DFT results

Q: What does HSE06 give for a Fe-on-Al substitution (next to 1 Al and 3 S) in Al2SeS [P-6m2] (sublattice concentration 1/16)?
A: The calculated gap between filled and empty levels is 1.022 eV, the net spin moment of the cell is 3 μB and the largest spin moment on one atom is 3.222 μB.

Q: What does GGA-PBE give for a Hf-on-Sc substitution (site 2 of 3) in Sc5YN6 [Pmmm] (sublattice concentration 1/10)?
A: The calculated gap between filled and empty levels is 0.000 eV.

Q: What does GGA-PBE give for an Al-on-Ge substitution (site 4 of 7) in Ge7Si3 [Cm] (sublattice concentration 1/21)?
A: The calculated gap between filled and empty levels is 0.000 eV.

Task: estimate the PBE+D3(BJ) result for P substituting for Se (next to 3 Bi) in Bi3Sb3Se4Te5 [P1] (1 in 8).
Answer: calculated gap between filled and empty levels 0.000 eV

Task: estimate the WC result for a Te-on-As substitution (site 3 of 3) in In6PAs5 [P2] (sublattice concentration 1/10).
Answer: calculated gap between filled and empty levels 0.000 eV

Q: What does WC give for an In-on-Ti substitution in TiSnS4 [P-3m1] (sublattice concentration 1/4)?
A: The calculated gap between filled and empty levels is 0.000 eV.

Q: What does PBE+D3(BJ) give for a neutral Se vacancy (site 1 of 2) in Al4TeSe2S [P3m1] (32-atom cell)?
A: The calculated gap between filled and empty levels is 0.138 eV.

Task: estimate the PBE+D3(BJ) result for BiSb3Te6 [Cm].
Answer: calculated gap between filled and empty levels 0.018 eV